Computed values

Na2PtH2 (sodium platinum hydride) in I4/mmm; PBEsol; ρ_calc 5.75 g/cm3; D(EF) 0.07 per eV per atom
Sr2HgUO6 in C2/m; r2SCAN; ρ_calc 6.95 g/cm3; cohesive energy Ec 5.38 eV/atom
intermetallic LaAgAl in I41md; PBE; ρ_calc 5.86 g/cm3; formation energy ΔEcp relative to the most competing phases 67 meV per atom; cohesive energy Ec 3.73 eV/atom; D(EF) 1.04 per eV per atom
Dy2O2Te (dysprosium oxytelluride) in C2/c; r2SCAN; ρ_calc 8.38 g/cm3; formation energy ΔEcp relative to the most competing phases -128 meV per atom